formula & space group & case & method & distance between the Zn-Te neighbours that the load stretches most (at 12.5% tensile strain) [Å] & distance between the Zn-Te neighbours that the load stretches most (at 15% tensile strain) [Å] & distance between the Zn-Te neighbours that the load stretches most (at 17.5% tensile strain) [Å] & distance between the Zn-Te neighbours that the load stretches most (at 20% tensile strain) [Å] & distance between the Zn-Te neighbours that the load stretches most (at 22.5% tensile strain) [Å] & distance between the Zn-Te neighbours that the load stretches most (at 25% tensile strain) [Å] \\
\hline
zinc telluride & F$\bar{4}$3m, cubic & [110] tensile deformation with full transverse and shear relaxation & DFT (r2SCAN) & 2.770 & 2.801 & 2.833 & 2.865 & 2.898 & 2.932 \\